r²SCAN+rVV10//rev-vdW-DF2 predicts that splitting of chemisorbed SiF$_{3}$I into adsorbed SiF$_{2}$I and a fluorine adatom on Si-terminated C54-type TiSi$_{2}$(111) (remark: not checked against measurements) has an energy of reaction with all species adsorbed separately of -0.23 eV.
RPBE//rev-vdW-DF2 predicts that AlBrCl(ads) → AlCl(ads) + Br(ads) on Al-terminated Al$_{3}$Ti(110) (remark: this method puts whole depositions too far uphill) has an energy of reaction with all species adsorbed separately of 0.21 eV.
rev-vdW-DF2//r²SCAN+rVV10 gives the reaction Mo(CO)6 → Mo(CO)5* + CO* at a full inhibitor layer of trimethoxy(phenyl)silane (bound by SiPh(OMe)3 → SiC9H13O3* + ½ H2; 1.3 per nm²) on bare molybdenum(110) (lateral cell area: 1.54 nm²) (remark: not checked against measurements) a reaction energy before product desorption, relative to the separated reactants of -3.31 eV.
r²SCAN+rVV10//rev-vdW-DF2 predicts that the elementary step SiF$_{3}$* + * → SiF$_{2}$* + F* on Rh(111) (remark: not checked against measurements; the slab's lower magnetic state isn't used) has an energy of reaction with all species adsorbed separately of 0.95 eV.
PBE0-D3(BJ) on r²SCAN+rVV10 geometries gives the reaction Si-H + HF → Si-F + H2 of one molecule with one Si-H bond in hydrogenated amorphous silicon nitride (a-SiN:H, 20 at.% H, Si$_{44}$N$_{62}$H$_{26}$ supercell) (lowest obtained in a survey of bonds of the same type) (remark: the same calculation in r2SCAN+rVV10 missed its lab check on reaction energies; the glass is a bond-switching model) an energy of reaction (referenced to the free gas and pristine glass, with the byproduct desorbed to the gas phase, negative when favorable) of -1.48 eV.
r²SCAN+rVV10 gives the reaction Mo(PhEt)2 → C16H19Mo* + H* (by C-H scission; Mo(PhEt)2 = bis(ethylbenzene)molybdenum) on bare Pt(111) (1.07 nm² cell) (remark: not checked against measurements; a structure isn't fully relaxed; its electronic state is in doubt) an E(adsorbed products) − E(separated reactants), with the surface annealed of -3.74 eV.
rev-vdW-DF2 predicts that the reaction SiI3OC(CH3)(CHC(CH3)(O))* → SiI2OC(CH3)(CHC(CH3)(O))* + I* on Si-terminated NiSi2(111) (remark: not checked against measurements; a lower, chelated state may have been missed) has an energy of reaction with all species adsorbed separately of -1.12 eV.
optB88-vdW//r²SCAN+rVV10 gives the reaction MoO2Cl2 → MoO2Cl* + Cl* at a full inhibitor layer of acetic acid (bound by AcOH → C2H3O2* + ½ H2; 7.4 per nm²), less one molecule per cell, on bare W(110) (1.48 nm² cell) (remark: not checked against measurements; a product has no bond to the surface, and might desorb; the inhibitors move aside, over an unknown barrier) a reaction energy before product desorption, relative to the separated reactants of 0.30 eV.